{"compound": "FrCaPS4", "space_group": "P21/m", "method": "r2SCAN+rVV10 shifted to the HSE06 gap", "direct absorption edge (α = 1 μm⁻¹) [eV]": 4.17, "calculated absorption onset energy minus bandgap [eV]": 0.46, "direct absorption edge (α = 10 μm⁻¹) [eV]": 4.61, "optical absorption coefficient for vertical transitions at a wavelength of 589 nm [per μm]": 0.00, "ideal solar cell efficiency for a 0.5 μm thick absorber with direct absorption only [%]": 0.0}
{"compound": "EuCm(PO₄)₂", "space_group": "I4̄m2", "method": "r2SCAN shifted to the HSE06 gap", "direct absorption edge (α = 1 μm⁻¹) [eV]": 2.89, "direct absorption edge (α = 10 μm⁻¹) [eV]": 2.96, "optical absorption coefficient for vertical transitions at a wavelength of 589 nm [per μm]": 0.00, "ideal solar cell efficiency for a 0.5 μm thick absorber with direct absorption only [%]": 5.4}